DFT (PBEsol) gives a neutral Mo-on-Al antisite defect (next to 9 Al and 3 Mo) in MoCuAl10 intermetallic in No. 2 (36-atom cell, from the pure elements) a defect formation enthalpy ΔH_f of 0.14 eV.

HISS predicts that the (010) facet of Fe4Co3PtNi2 intermetallic in No. 38 (5.4 Å film) has a work function φ of 4.29 eV.

SOGGA gives As4O2Se3S in No. 8 an electron band mass of 0.39 m0.

hybrid DFT (HSE06) gives a Ca dopant on a K site (site 1 of 2) in potassium barium tin iodide K2BaSnI6 in No. 146 (1 in 6) a calculated energy separation between the highest filled and lowest empty states of 1.793 eV, a M_tot per cell of 1 μB and a largest local spin magnetic moment μ_spin of 0.391 μB.

HISS gives a Pb dopant on an Ag site in palladium silver silicide Pd5AgSi in No. 123 (1 in 4) a DOS within ~0.4 eV of E_F of 0.261 states/eV per atom.

hybrid DFT (HSE06) predicts that a Sc dopant on a Cr site in chromium manganese oxide CrMnO4 in No. 63 (1 in 6) (remark: not the ground state) has a M_tot per cell of 27 μB and a largest local spin magnetic moment μ_spin of 4.276 μB.

DFT (PBEsol) gives SrCa3Pd4Cu2Ge6 in Cm a heat of formation of -0.63 eV/atom.

BEEF-vdW predicts that ZnSr2SeO6 in No. 225 has a K_0 of 121 GPa.

BEEF-vdW predicts that La3PAs2 in No. 71 (remark: doubtful: it includes the strain energy of another functional's geometry) has a heat of formation of -1.58 eV/atom.

PBEsol+SOC predicts that a Gd dopant on a Bi site (6-fold site) in bismuth niobium oxide BiNbO4 in No. 2 (1 in 4) has a M_tot per cell of 6.954 μB, a largest local spin magnetic moment μ_spin of 6.736 μB and a largest single-atom μ_orb (magnitude) of 0.016 μB.

DFT (PBEsol) gives the neutral Zr vacancy (site 4 of 4) in hafnium zirconium titanium nitride HfZr4TiN6 in No. 6 (24-atom cell) a DOS within ~0.4 eV of E_F of 0.301 states/eV per atom.

HSE12s gives the tantalum copper germanide Ta5Cu4Ge4 in No. 87 a DOS within ~0.4 eV of E_F of 0.224 states/eV per atom.

rVV10 gives a two-dimensional crystal of tantalum tungsten molybdenum oxide Ta2WMoO11 in No. 160 (2 layers) (remark: doubtful) an EA of 6.26 eV.

r²SCAN+SOC predicts that the (110) surface of MgTiTa in P4/nmm (4.6 Å film) (remark: doubtful: it includes the strain energy of another functional's geometry) has a surface energy γ of 1.77 J/m².

DFT (LDA) predicts that the (11-20) facet of lanthanum nickel germanide LaNiGe in No. 194 (6.2 Å film) (remark: doubtful: it includes the strain energy of another functional's geometry) has a surface energy γ of 1.51 J/m².

hybrid DFT (HSE06) predicts that the (10-10) facet of titanium iron phosphide TiFeP in No. 189 (5.1 Å film) (remark: doubtful: it includes the strain energy of another functional's geometry) has a surface energy γ of 1.50 J/m².

hybrid DFT (HSE06) gives the (010) facet of sodium mercury selenide NaHgSe in No. 12 (8.0 Å film) a calculated bandgap energy of 2.66 eV.

DFT (PBEsol) predicts that a (110)-oriented film of NiAu2Zn intermetallic (about 8 Å thick, with Ag for the outermost Au) has a mean NN distance of 2.499 Å, a thickness between the outermost atoms of 6.174 Å and a distance from a substituted site to the nearest host atom in the film of 2.641 Å.

DFT (PBEsol) gives a neutral Ga-on-As antisite defect in Ga4P2AsSb in No. 6 (32-atom cell, from the pure elements) (remark: doubtful) a defect formation enthalpy ΔH_f of 1.39 eV.

TASK predicts that the (010) facet of Mg3S2Se in No. 71 (13.2 Å film) has an EA of 0.85 eV.

SevenNet-0 (machine-learned potential) gives Au2CaBa3O4Cl2 in No. 6 a heat of formation of -2.12 eV/atom.

DFT (PBEsol) predicts that Li2Na2KRb3Te4 in No. 42 (remark: doubtful) has a harmonic mean of the directional hole effective masses of 0.890 m0.

DFT (r2SCAN) predicts that a Te dopant on an As site in rubidium tin arsenide Rb2SnAs2 in No. 72 (1 in 12) has an energy of substitution of -0.17 eV.

M11 gives the neutral As vacancy in CuBaAsS4 in No. 82 (28-atom cell) a calculated energy separation between the highest filled and lowest empty states of 5.291 eV, a M_tot per cell of 1 μB and a largest local spin magnetic moment μ_spin of 0.585 μB.